Calculations on tetragonal ordered K<sub>0.5</sub>Na<sub>1.5</sub>Te in P-4m2 with r2SCAN yield a formation enthalpy of -1.12 eV/atom. Calculations on cubic Pd in Fm-3m (+1.6% uniaxial strain along [111]) with GW (G0W0@PBEsol) yield an electronic density of states near the Fermi level (within about 0.2 eV) of 2.293 states/eV per atom and a mean Fermi velocity ⟨v<sub>F</sub>⟩ of 2.959 10⁵ m/s. With PBEsol, we obtain for hexagonal Fr<sub>6</sub>O<sub>2</sub>IBr in P-6m2 a calculated energy band gap of 1.35 eV. Calculations on orthorhombic WMoCSi in Pmm2 with MS0 yield an electronic density of states near the Fermi level (within about 0.2 eV) of 0.451 states/eV per atom and a mean Fermi velocity ⟨v<sub>F</sub>⟩ of 4.006 10⁵ m/s. With LDA, we obtain for triclinic NaAg<sub>2</sub>BiBr<sub>3</sub>Cl<sub>3</sub> in P1 a formation enthalpy of -1.08 eV/atom. Calculations on orthorhombic MgCr<sub>2</sub>O<sub>5</sub> in Cmcm (on the lattice of MgV2O5) with r2SCAN+rVV10 yield a magnetization M of 0.50 Bohr magnetons per atom. Calculations on hexagonal Co<sub>2</sub>Ge in P6<sub>3</sub>/mmc with PBEsol yield a volume of 11.1 Å³/atom. Calculations on zinc-blende MgTe (-1% uniaxial strain along [001]) with PBEsol yield a wavenumber of the lowest-lying optical phonon at the Brillouin zone centre (negative if imaginary) of 237.7 cm^-1, an average high-frequency dielectric constant of 5.584, an orientationally averaged refractive index in the long-wavelength limit of 2.363 and a birefringence (n<sub>e</sub> − n<sub>o</sub>) of -0.005.